Calculated properties

* Mo(NH2)(PF3)(ads) on β-Mo2N(001) (Mo/N-term.): rev-vdW-DF2 (remark: some starts fell apart, so it may be short-lived) shortest bond from adsorbate P to surface Mo 2.24 Å, Mo-F bond length within the adsorbate 2.25 Å, Mo-P bond length within the adsorbate 2.72 Å